First-principles data

* TaNb2Sn in P42/mmc: r2SCAN meta-GGA bulk modulus 179 GPa
* cinnabar-type mercury monoxide: r²SCAN+D4 bulk modulus 40 GPa [observed: HgO (Pnma): bulk modulus = 44 GPa]
* Ca3Cd in P42/n: DFT (PBEsol) bulk modulus 25 GPa
* NaAlZr6N8 in P3m1: DFT (PBEsol) bulk modulus 185 GPa
* LaOSe in Cmce: r2SCAN meta-GGA bulk modulus 88 GPa
* RbNaMgCl4 in Pnma: r2SCAN meta-GGA bulk modulus 14 GPa
* Li2MgB4 in R-3m: r2SCAN meta-GGA bulk modulus 54 GPa
* LuSc3Ir4 in Im-3m: r2SCAN meta-GGA bulk modulus 175 GPa
* RuBe4Si in F-43m: r2SCAN meta-GGA bulk modulus 198 GPa
* TiMoB4 in P6/mmm: r2SCAN meta-GGA bulk modulus 289 GPa
* Ti3NbO7N in Cm: r2SCAN meta-GGA bulk modulus 197 GPa
* LiMgMn2GeAs in P4/nmm: r2SCAN meta-GGA bulk modulus 56 GPa